Calculated properties

| Crystal | Space group | System | Functional | Remark | Base-10 logarithm of the number of vacancies per host atom needed to bind half of the argon atoms at 100 °C | Base-10 logarithm of the number of vacancies per host atom needed to bind half of the argon atoms at 400 °C | Base-10 logarithm of the number of vacancies per host atom needed to bind half of the argon atoms at 800 °C |
|---|---|---|---|---|---|---|---|
| CuAl2 (copper dialuminide) | I4/mcm, #140 | bound Ar–vacancy pair, with the vacancy on the Cu site, | PBEsol on rescaled r²SCAN geometries | not checked against measurements; the small cell strains the interstitial, raising its energy | -25.1 | -14.5 | -9.5 |